Simulation summary

Task: estimate the r2SCAN with semicore states result for an O atom (bonded to 2 In and 1 Ga at 1.82 to 2.19 Å) in amorphous In-Ga oxide (In:Ga = 1:5) (defect-free, quenched sample 5) (remark: such values missed their lab check; a learned potential made the glass).
Answer: quadrupole coupling C_Q of ¹⁷O 4.91 MHz

Q: What does LAK on r2SCAN geometries give for an O atom (bonded to 2 Ga and 1 Zn at 1.82 to 2.02 Å) in amorphous gallium-zinc oxide (5:1 Ga:Zn) (quenched sample no. 5, free of defects) (remark: such values missed their lab check; a learned potential made the glass)?
A: The quadrupole coupling C_Q of ¹⁷O is 3.46 MHz.